CsMgCl3 [P63/mmc] by r2SCAN+rVV10 -> mass per unit volume 3.19 g/cc, energy above the convex hull of competing phases -26 meV per atom, cohesive energy per atom 3.66 eV per atom [measured: density 3.09 g/cm³ (hexagonal, CsNiCl3 type, single crystal, X-ray density)]
ScCr$_2$ [I4$_1$22] by r²SCAN -> mass per unit volume 4.57 g/cc, energy above the convex hull of competing phases 136 meV per atom, cohesive energy per atom 3.53 eV per atom, electronic DOS g(E$_F$) 0.83 per eV per atom